Computed values

| compound | space group | case | functional | remark | result | lab value |
|---|---|---|---|---|---|---|
| TiCrIr6 | P4/mmm | neutral Cr vacancy, 32-atom cell, from the pure elements | DFT-PBEsol | - | defect formation energy 2.83 eV | - |
| TiTe$_{2}$ | R$\bar{3}$m, no. 166 | - | r2SCAN+D3(BJ) | - | unit-cell parameter a 3.752 angstrom; c-axis length 20.64 angstrom | - |
| Ti$_{3}$Pd$_{4}$ | I4/mmm, no. 139 | (001) surface, 10.2 Å thin film | DFT (r2SCAN) | - | surface energy σ 2.22 J/m² | - |
| V$_{8}$N | P4$_{2}$/mnm, no. 136 | (100) surface, 17.2 Å thin film | r2SCAN+rVV10 | - | near-Fermi-level density of states (DOS, window half-width ≈ 0.2 eV) 0.994 states/eV per atom | - |
| W$_{3}$Mo$_{2}$Ni | Amm2, no. 38 | (010) surface, 4.8 Å thin film | DFT-PBEsol | - | electron work function 4.42 eV | - |
| Ba2CaMoO6 | C2/m | (010) surface, 11.7 Å film | HSE12s+SOC | - | E$_{vac}$ − E$_{VBM}$ 6.16 eV | - |
| ScHf$_{2}$Al$_{9}$ | P4/mmm, no. 123 | - | r2SCAN+SOC | - | near-Fermi-level density of states (DOS, window half-width ≈ 0.4 eV) 0.353 states/eV per atom | - |
| Mg$_{3}$Pt$_{12}$Ge | P4/mmm, no. 123 | $\mathrm{Mg_{Pt}}^{0}$ (site 3 of 5), vs. pure elements, 32 atoms/cell | DFT-PBEsol | - | defect formation energy -0.58 eV | - |
| Cs$_{3}$RbTe$_{2}$Cl$_{8}$Br$_{4}$ | P$\bar{4}$m2, no. 115 | - | hybrid DFT (HSE06) | - | calculated energy gap 3.05 eV | - |
| Sn$_{5}$Ge$_{3}$Si$_{4}$ | P1, no. 1 | $\mathrm{V_{Ge}}^{0}$ (next to 1 Ge, 2 Si and 1 Sn), vs. pure elements, 24 atoms/cell | optB88-vdW | doubtful: it includes the strain energy of another functional's geometry | defect formation energy 0.69 eV | - |
| Mg7In2Ga | P3m1 | neutral Ga vacancy, 70-atom cell | DFT (r2SCAN) | - | near-Fermi-level density of states (DOS, window half-width ≈ 0.4 eV) 0.343 states/eV per atom | - |
| K8Na3Tl13 | R-3m | neutral Na-on-Tl antisite (next to 4 K, 2 Na and 6 Tl), 24-atom cell, from the pure elements | WC | doubtful: it includes the strain energy of another functional's geometry | defect formation energy 0.48 eV | - |
| Pt$_{3}$Ag$_{4}$ | R3, no. 146 | $\mathrm{N_{i}}^{0}$, Ag-rich environment, 28 atoms per supercell | r2SCAN+SOC | doubtful: it includes the strain energy of another functional's geometry | defect formation energy 2.35 eV | - |
| Ba2SiO4 | P21/m | - | DFT-PBEsol | - | ΔE$_{f}$ -3.04 eV per atom | Ba2SiO4 (Pnma): formation enthalpy -2287.8 kJ/mol, or -3.3874 eV/atom (298 K) |
| Sc$_{2}$IrPd$_{3}$Si$_{4}$ | C222, no. 21 | $\mathrm{In_{Pd}}$ (4-fold site), 1 in every 9 substituted | DFT-PBEsol | - | near-Fermi-level density of states (DOS, window half-width ≈ 0.4 eV) 0.434 states/eV per atom | - |
| NaSr$_{2}$Ta$_{3}$O$_{9}$ | P$\bar{3}$m1, no. 164 | $\mathrm{Sr_{Ta}}^{0}$ (site 1 of 2), vs. pure elements, 45 atoms/cell | DFT (LDA) | doubtful: it includes the strain energy of another functional's geometry | defect formation energy 0.48 eV | - |
| Hf$_{6}$Co$_{4}$SiGe$_{5}$ | Cm, no. 8 | - | DFT-PBEsol | - | near-Fermi-level density of states (DOS, window half-width ≈ 0.4 eV) 0.644 states/eV per atom; alloy formation enthalpy from the Cmcm parent compounds Hf$_{3}$Co$_{2}$Si$_{3}$ and Hf$_{3}$Co$_{2}$Ge$_{3}$ -9.606 meV/atom | - |
| CdSn$_{3}$Se$_{4}$ | R$\bar{3}$m, no. 166 | - | PET-OMAD-S (machine-learned potential) | - | ΔE$_{f}$ -0.45 eV per atom | - |
| Ti$_{3}$TaC | C2/m, no. 12 | $\mathrm{Si_{C}}$, 1 in every 6 substituted | DFT (r2SCAN) | - | near-Fermi-level density of states (DOS, window half-width ≈ 0.4 eV) 0.943 states/eV per atom | - |
| CaC$_{2}$N$_{2}$S$_{2}$ | C2/c, no. 15 | $\mathrm{Y_{Ca}}$, 25% Y-doped | DFT-PBEsol | - | calculated widest DOS gap near the Fermi level E$_{F}$ 2.719 eV; calculated electronic gap between occupied and empty levels 0.000 eV | - |
| NiAs-type MgTe | P6$_{3}$/mmc, no. 194 | - | vdW-DF2 | - | calculated widest DOS gap near the Fermi level E$_{F}$ 0.758 eV; calculated electronic gap between occupied and empty levels 0.758 eV | MgTe (phase not stated): band gap 3.49 eV |
| V2Al3 | P4132 | (001) surface, 8.3 Å film | r2SCAN+D3(BJ)-ATM | - | electron work function 4.25 eV | - |
| InAl$_{3}$As$_{3}$Sb | Cm, no. 8 | (010) surface, 10.4 Å thin film | DFT (r2SCAN) | - | E$_{vac}$ − E$_{VBM}$ 5.38 eV | - |
| Cs$_{2}$SCl$_{4}$Br$_{2}$ | I4/mmm, no. 139 | (100) surface, 11.1 Å thin film | hybrid DFT (HSE06) | - | electron affinity (EA) 3.87 eV | - |